We ran r2SCAN meta-GGA on the lithium yttrium sulfide Li<sub>2</sub>YS<sub>3</sub> (P-1, no. 2) and found that its calculated band gap is 2.27 eV. When the strontium nickel silicide Sr<sub>2</sub>Ni<sub>3</sub>Si<sub>2</sub> (Pmma, no. 51) is calculated with r2SCAN meta-GGA, the volume is 19.0 Å³ per atom. When a (3 1 0) slab of VMnGa<sub>5</sub> intermetallic (Cmmm, no. 65) is calculated with r2SCAN meta-GGA, the surface energy is 1.12 J/m². When scandium monogermanide (Fm-3m, no. 225) is calculated with r2SCAN meta-GGA, the density is 4.65 g/cm³, the cohesive energy is 4.56 eV/atom and the states at Fermi level is 0.809 per eV per atom.